Computed values

Within HSE06, RbZnP in P-6m2 is found to have a calculated bandgap energy of 1.5 eV.